| crystal | symmetry | method | result |
|---|---|---|---|
| sinoite (disilicon dinitride oxide) | - | HSE | theoretical min. direct gap 6.68 eV |
| pseudobrookite Sc2TiO5 | - | HSE | theoretical min. direct gap 5.01 eV |
| SrBiMnFeO6 | R3 | HSE | theoretical min. direct gap 3.07 eV |
| In4 O7 Sn1 | Pmn21 | HSE | theoretical min. direct gap 2.87 eV; theoretical fundamental gap including spin–orbit effects 2.23 eV |
| Ba1 Ca2 Cl6 | P-31m | HSE | theoretical min. direct gap 7.01 eV; theoretical fundamental gap including spin–orbit effects 6.99 eV |
| Ag1 I2 Li1 | P3m1 | HSE | theoretical min. direct gap 3.32 eV |
| As1 Cl3 F6 H1 O1 P1 | Pnma | HSE | theoretical min. direct gap 6.94 eV |
| Sc2OS2 | C2/m | HSE | theoretical min. direct gap 2.98 eV |